Computed values

| Crystal | Symmetry | Theory | Remark | Mean electron effective mass [electron masses] |
|---|---|---|---|---|
| KLiBe2As2 | P-3m1 | DFT (PBEsol) | - | 0.44 |
| rhombohedral Cd4MgSeTe4 | R3m | DFT (PBEsol) | - | 0.08 |
| tetragonal AgCu3Cl4 | I-42m | PBEsol+D3 | - | 0.24 |
| tetragonal Y3O4I | P4/mmm | hybrid DFT (HSE06) | - | 0.80 |
| hexagonal In2CsRbSe4 | P-6m2 | DFT (LDA) | - | 0.12 |
| trigonal Cu3RbTeSe | P3m1 | DFT (r2SCAN) | - | 0.37 |
| tetragonal AgBaNaGeSe4 | I-4 | hybrid DFT (HSE06) | - | 0.23 |
| orthorhombic CdCu2GeS2Te2 | Fmm2 | LAK | doubtful | 0.29 |
| Sc2YGaN4 | R3m | vdW-DF3-opt1 | - | 0.33 |
| monoclinic In3P2As | C2/m | DFT (PBEsol) | doubtful | 0.04 |
| rhombohedral TlRb2KCl6 | R-3 | HISS | - | 0.84 |
| monoclinic Na2HPS4 | Cm | optPBE-vdW | - | 0.96 |
| Al4C2SSe | I-4 | DFT (PBEsol) | - | 0.31 |
| tetragonal In2SeI4 | I4/mmm | optB88-vdW | - | 0.42 |
| orthorhombic PdMg2O4 | Cmmm | DFT (PBEsol) | doubtful | 0.74 |
| monoclinic Cd3MgSeTe3 | Pm | DFT (PBEsol) | - | 0.08 |
| orthorhombic CuLuOS | Cmme | DFT (r2SCAN) | - | 0.61 |
| rhombohedral Zn2Mg3SeTe4 | R3m | hybrid DFT (HSE06) | - | 0.19 |
| hexagonal TaLiO2 | P6_3/mmc | DFT (PBEsol) | - | 1.41 |
| Y2Ag2TeSSe2 | Cm | r²SCAN+SOC | - | 0.48 |
| CaLa2HfO6 | R3 | DFT (PBEsol) | - | 0.78 |
| triclinic InPO2S2 | P1 | DFT (r2SCAN) | - | 0.55 |
| rhombohedral In4GaAs3P2 | R3m | hybrid DFT (HSE06) | - | 0.05 |
| monoclinic ZnCd2MgS4 | Pm | rMS-RPBEl | - | 0.20 |
| trigonal InNaS2 | P3m1 | DFT (r2SCAN) | - | 0.22 |
| Ga2AlBAs4 | P-42m | hybrid DFT (HSE06) | - | 0.23 |
| monoclinic Bi3ScAs4O16 | P2 | DFT (PBEsol) | doubtful: two programs disagree under PBEsol | 1.26 |
| tetragonal NbLaCa2O6 | I4/m | WC | - | 0.91 |
| GaSnO3 | P-31m | DFT (PBEsol) | - | 0.21 |
| tetragonal HgCuAgSiS4 | I-4 | hybrid DFT (HSE06) | - | 0.21 |
| triclinic AlInCu2Se2S2 | P1 | DFT (PBEsol) | - | 0.10 |
| triclinic TaLa2KS4O2 | P-1 | DFT (r2SCAN) | - | 0.77 |